Computed values

rev-vdW-DF2 run on HfZr2CN2 (I4/mmm), P substituting for C, 1 in 5 finished: near-Fermi-level density of states (DOS, window half-width ≈ 0.4 eV) = 0.292 states/eV per atom
r²SCAN run on MoCuAl2 (Cmmm), neutral Mo-on-Cu antisite, 32-atom cell finished: near-Fermi-level density of states (DOS, window half-width ≈ 0.4 eV) = 0.437 states/eV per atom
r²SCAN run on La2Cr4Si3GeC2 (I4mm, #107) finished: near-Fermi-level density of states (DOS, window half-width ≈ 0.4 eV) = 0.520 states/eV per atom, electron spin polarization in an energy window around E_F = -5.18 %, largest local magnetic moment (spin contribution) = 1.539 μB
r2SCAN+rVV10 run on CaYNi2As2 (P63/mmc), neutral Ca-on-As antisite, 36-atom cell finished: near-Fermi-level density of states (DOS, window half-width ≈ 0.4 eV) = 0.466 states/eV per atom
PBEsol run on tetragonal spinel copper(II) chromite, Ga(Cu), 1 of 4 replaced finished: near-Fermi-level density of states (DOS, window half-width ≈ 0.4 eV) = 0.441 states/eV per atom, electron spin polarization in an energy window around E_F = 97.84 %, total magnetic moment per cell = 22 μB, largest local magnetic moment (spin contribution) = 2.428 μB
HISS run on YbAl2Si2 (P-3m1, #164), neutral H(i), 30-site supercell finished: near-Fermi-level density of states (DOS, window half-width ≈ 0.4 eV) = 0.131 states/eV per atom
HSE06 run on Nb7Mo5 (Cmmm), Ti substituting for Mo (next to 4 Mo and 4 Nb), 1 in 10 finished: near-Fermi-level density of states (DOS, window half-width ≈ 0.4 eV) = 0.776 states/eV per atom
OFR2 run on TiAuIn2 (P4/mmm, #123) finished: near-Fermi-level density of states (DOS, window half-width ≈ 0.4 eV) = 0.553 states/eV per atom
r²SCAN run on La2Pd3CuAl4 (P-4m2, #115), neutral Cu(Pd) (5-fold site), 30-site supercell finished: near-Fermi-level density of states (DOS, window half-width ≈ 0.4 eV) = 0.667 states/eV per atom
MS-B86bl run on Zr3TiMo2N6 (P-1), neutral N vacancy (next to 2 Mo, 1 Ti and 3 Zr), 36-atom cell finished: near-Fermi-level density of states (DOS, window half-width ≈ 0.4 eV) = 0.395 states/eV per atom
HSE06 run on LiMn3S4F2 (P-3m1, #164) finished: near-Fermi-level density of states (DOS, window half-width ≈ 0.4 eV) = 0.142 states/eV per atom, electron spin polarization in an energy window around E_F = 99.92 %, largest local magnetic moment (spin contribution) = 4.288 μB
PBEsol run on In5Sn3 (P4/mmm, #123), Pb(Sn) (site 1 of 2), 8.33% Pb substitution (remark: doubtful) finished: near-Fermi-level density of states (DOS, window half-width ≈ 0.4 eV) = 0.467 states/eV per atom
PBEsol run on cubic perovskite strontium ferrate(IV) (Pm-3m, #221) finished: near-Fermi-level density of states (DOS, window half-width ≈ 0.4 eV) = 0.240 states/eV per atom, electron spin polarization in an energy window around E_F = -33.45 %, Voigt–Reuss–Hill shear modulus = 103.5 GPa, polycrystalline Young's modulus (Hill) = 257.7 GPa, elastic stiffness c11 = 288.7 GPa, elastic stiffness c12 = 107.5 GPa
PBEsol run on Zr2Ti3Ir (R-3m, #166), vanadium atom occupying a Ti lattice site, 1 of 12 replaced finished: near-Fermi-level density of states (DOS, window half-width ≈ 0.4 eV) = 1.116 states/eV per atom
r2SCAN+rVV10 run on LaGeI (P-3m1, #164) finished: near-Fermi-level density of states (DOS, window half-width ≈ 0.4 eV) = 0.286 states/eV per atom
SOGGA run on RbCoO6I (P312, #149) finished: near-Fermi-level density of states (DOS, window half-width ≈ 0.4 eV) = 0.418 states/eV per atom, electron spin polarization in an energy window around E_F = -72.75 %, largest local magnetic moment (spin contribution) = 0.697 μB